DFT results

Ca-Si co-doped wurtzite AlN with 8.33% Ca and 8.33% Si on the cation sites, (0001) film, -3% biaxial strain, one Al40Ca4Si4N48 SQS, single-domain by r²SCAN+rVV10 (remark: not checked against measurements) → piezoelectric modulus e33 0.95 C/m2, piezoelectric modulus e31 -0.66 C/m2, piezoelectric modulus e15 -0.62 C/m2, substrate-clamped piezoelectric coefficient (e31,f) -0.94 C/m2
amorphous SiO2 with 4.1 OH per nm², C atom (in a molecule with no bond to the surface; bonded to 3 H and N; one of 8 alike) of intact adsorbed Mo(NMe2)4, coverage 0.69 per nm² by HSE06 ΔSCF on r²SCAN+rVV10 geometries (remark: its lab check passed, but had no case like this; one small patch, and a learned potential made the glass; the surface is metastable, as it has a lower form; at best metastable, as a reacted form is lower) → C 1s core-electron binding energy (CEBE) from the adsorbate-free substrate's vacuum level on a scale anchored to one measured line 290.93 eV
a-InGaZnO4 at a low density of 4.75 g/cm³, O atom (bonded to 2 In and 2 Zn; 3.52 Å from the defect) at interstitial H (charge +1; as a hydroxyl; nearest metals In at 2.8 Å, In at 2.8 Å, Ga at 2.8 Å, In at 2.9 Å and Ga at 2.9 Å) by r²SCAN (remark: not checked against measurements; a learned potential made the glass; without the cell's charged background, about 0.2 eV higher per unit of positive charge; with the core hole its sign may differ) → initial-state contribution to the O 1s binding energy shift from the average over O atoms in the defect-free film 0.01 eV, O 1s BE shift (initial state only, same atom, defective minus pristine) 0.12 eV
La2Si2O7 in non-crystalline form, reaction La-O + HF → La-F + H-O of one molecule with one La-O bond, one typical reaction site, bond length 2.45 Å, first shell of the attacked La: 7 O, of the leaving O: 1 Si and 2 La at 97° and 145° to the bond by PBE0-D3(BJ) on r²SCAN+rVV10 geometries (remark: the same calculation in r2SCAN+rVV10 missed its lab check on reaction energies; a learned potential made the glass; other bonds change too; the search is unsure in glasses with a metal; the molecule falls apart with no barrier) → overall reaction energy from the free gas molecule and guest-free glass to the product (negative if downhill) -0.48 eV
surface decomposition of MoOI* to MoI* + O* on the Si termination of tetragonal-phase MoSi2(112) by harmonic transition-state theory on r²SCAN+rVV10//rev-vdW-DF2 (remark: the same calculation in rev-vdW-DF2 missed its lab check on barriers) → lg(k_fwd/s⁻¹) at 200 °C 0.8, lg(k_fwd/s⁻¹) at 300 °C 2.9, lg(k_fwd/s⁻¹) at 400 °C 4.4, common logarithm of the rate constant of the back reaction in s⁻¹ per site, at 300 °C and unit coverages 3.3
H/Ge(110) surface, H-covered everywhere but the reaction site, reaction Br* + H* → HBr(g) (recombinative desorption) at two bonded surface atoms (Ge-Br and Sn-H), 1.36 nm² surface cell by transition-state theory on r²SCAN+rVV10 (remark: this method missed its lab check on barriers; the products lie above the transition state) → log₁₀ of the first-order rate constant for barrier crossing at 300 °C, in s⁻¹ -1.3, log₁₀ of the first-order rate constant for barrier crossing at 400 °C, in s⁻¹ 0.9, log₁₀ of the first-order rate constant for barrier crossing at 500 °C, in s⁻¹ 2.5
Ba-doped polar orthorhombic ZrO2 (Pca2₁) with Ba on 6.25% of cation sites and charge-compensating vacancies on 3.12% of O sites, zero stress, single Zr30Ba2O62 SQS, single domain, axis 1 ∥ long axis, axis 3 ∥ P (fluorite reference) by LDA (remark: not checked against measurements) → piezoelectric modulus e33 -1.94 C/m2, piezoelectric modulus e31 -1.13 C/m2, piezoelectric modulus e32 -2.17 C/m2, piezoelectric modulus e15 -0.20 C/m2, piezoelectric modulus e24 0.57 C/m2
lanthanum-doped tetragonal HfO2 (space group P42/nmc) with La on 12.5% of its cation sites and compensating vacancies on 3.12% of its O sites, zero external stress, random alloy modelled by one Hf28La4O62 SQS by r²SCAN+rVV10 (remark: the tetragonal cell is distorted, and is tetragonal only on average; nearer to cubic than to tetragonal) → mass per unit volume 9.925 g/cm^3, effective polar phonon frequency 226 cm⁻¹
zinc-blende AlAs in F-43m, interstitial B, charge +1 by r²SCAN + T-matrix (remark: not checked against measurements; the defect's scattering is probably a little low; a weak resonance can come from the cell's size) → ν_res for phonon scattering 1.8 THz
an extra Ba atom in amorphous SiO2, mean over cells' lowest sites by HSE06 on r²SCAN geometries (remark: not checked against measurements; a learned potential made the glass; a charge between them is left out, as it didn't stay on the guest) → E(+2/0) - E_VBM 5.08 eV
orthorhombic hafnium monosilicide(111) surface in Pnma, outer planes as cut: Hf/Si/Si/Hf at depths of 0.0/0.7/1.0/1.7 Å, axes: 6.9 × 3.8 × 5.2 Å by rev-vdW-DF2 (remark: not checked against measurements) → E_vac − E_F 3.72 eV
CH3C(CH)(CH3)NH2 adsorbed on the Rh (111) facet by RPBE//rev-vdW-DF2 (remark: the same calculation in rev-vdW-DF2 missed its lab check) → ΔE_form with CH4, NH3 and H2 gases as the energy reference 3.91 eV
near-interfacial V_O defect containing 2 added H atoms, a-SiO2 on a-InGaZnO4, z = 0.3 Å into amorphous SiO2, with z = 0 at interface 1 by TASK (remark: one site in one model; the passivant doesn't stay bonded at the defect; its depth differs with its charge; the same calculation in HSE06 missed its lab check) → ε(+4/+2) − E_VBM, a-InGaZnO4 0.51 eV
OH-covered wurtzite ZnO(0001) with 5.6 bridging OH groups per nm², reaction O-H* + Sn(OMe)4 → O-Sn(OMe)3* + MeOH (first ligand exchange), 1.08 nm² surface cell by transition-state theory on ωB97M-V//r²SCAN+rVV10 (remark: r2SCAN+rVV10 missed its lab check on barriers; other bonds change too; the polar slab has an unscreened field; the products lie above the transition state) → log10 of the rate constant in s⁻¹ from the adsorbed state at 100 °C 5.2, log10 of the rate constant in s⁻¹ from the adsorbed state at 200 °C 7.0, log10 of the rate constant in s⁻¹ from the adsorbed state at 300 °C 8.2, log10 of the rate constant in s⁻¹ from the adsorbed state at 400 °C 9.0
CoCl2(10-14), reaction Co(acac)* + Cl* → Co vacancy + CoCl(acac)(g) at a top Co atom (originally bonded to 5 Cl), 1.49 nm² cell by RPBE//r²SCAN+rVV10 (remark: not checked against measurements) → energy to desorb the etch product -0.12 eV
reaction of CH3C(O)OOH with SiH(SiH3)2(OSiH3) in water to give CH3COOH and Si(OH)(SiH3)2(OSiH3), non-ionized species at 1 mol·L⁻¹ in pure water, solvent not modeled explicitly by DLPNO-CCSD(T)/CBS//B3LYP-D4 plus ωB97M-V/SMD solvation (remark: checked against only a few measurements) → Gibbs free energy of reaction at 25 °C -442.4 kJ mol⁻¹